First-principles data

crystal; space group; system; functional; result; measured
Ge3SnO8; C2/m; -; r²SCAN; "mass per unit volume 6.425 g/cc; average distance from each atom to its closest neighbor 1.903 Å; unit-cell edge length a 8.956 Å; lattice parameter b 5.940 Å; lattice parameter c 4.515 Å; lattice angle β of the conventional cell 90.81 degrees"; -
Cs2KAlCl6; Fm-3m; -; r²SCAN; "mass per unit volume 3.006 g/cc; average distance from each atom to its closest neighbor 2.687 Å; unit-cell edge length a 10.64 Å; average distance from the Cl site to the atoms in its nearest-neighbour shell 2.334 Å"; -
Ti4BN3; Pm-3m; -; r²SCAN; "mass per unit volume 5.140 g/cc; average distance from each atom to its closest neighbor 2.145 Å; unit-cell edge length a 4.289 Å; ⟨d⟩ from the Ti site to its 6 NNs 2.145 Å"; -
Sr3OTe2; P-3m1; -; HSE; "mass per unit volume 4.981 g/cc; average distance from each atom to its closest neighbor 3.042 Å; unit-cell edge length a 4.324 Å; lattice parameter c 11.00 Å; ⟨d⟩ from the Te site to its 6 NNs 3.246 Å"; -
NaNbS3; Amm2; -; GGA-PBEsol; "mass per unit volume 3.196 g/cc; average distance from each atom to its closest neighbor 2.415 Å; unit-cell edge length a 4.563 Å; lattice parameter b 6.923 Å; lattice parameter c 6.976 Å; ⟨d⟩ from the Na site to its 11 NNs 3.344 Å"; -
zinc-blende indium nitride; -; +1.2% biaxial strain parallel to (001); r²SCAN; "mass per unit volume 6.779 g/cc; average distance from each atom to its closest neighbor 2.172 Å; shortest N–X distance (X in the first shell) 2.172 Å; distance from nitrogen to the furthest atom in its first coordination sphere 2.172 Å; (001) out-of-plane strain -1.657 %"; unstrained InN (cubic, F-43m): density 6.97 g/cm³ (X-ray)
Mg2Hf2GeO8; C2; -; r²SCAN; "mass per unit volume 6.515 g/cc; average distance from each atom to its closest neighbor 1.976 Å; unit-cell edge length a 10.14 Å; lattice parameter b 5.990 Å; lattice parameter c 5.239 Å; lattice angle β of the conventional cell 103.8 degrees"; -
Ta2Ru; P-3m1; -; r²SCAN; "mass per unit volume 15.71 g/cc; average distance from each atom to its closest neighbor 2.737 Å; unit-cell edge length a 4.521 Å; lattice parameter c 5.529 Å; minimum nearest-neighbour distance for Ru 2.725 Å"; -